First-principles data

α-cristobalite SiO2(101) with 4.9 single silanols per nm², band of the O-C stretch of CH bonded to two C and O (mixed with the Si-O stretch of OH bonded to Si; the lower in wavenumber of 2 such; one mode per cell) at the reacting site after the step O-SiMe3* + [AlMe2(OiPr)]2 → O-Al2Me3(OiPr)2* + SiMe4 (earlier: SiMe3(NMe2) binds at O-H and loses NMe2 as HNMe2), 1.6 nm² cell by r²SCAN+rVV10 (remark: such values missed their lab check in r2SCAN+rVV10; the product may have lower forms) → harmonic vibrational wavenumber ν̃ 966 cm^-1